Li3PSe4 in Pmn21 by GGA-PBEsol -> hole mass (harmonic mean over directions) 1.156 m_e, shear modulus (Hill average) 9.06 GPa, Young's modulus (Hill average) 24.47 GPa, Poisson's ratio (Hill average) 0.350, longitudinal speed of sound in a polycrystal 3.411 km/s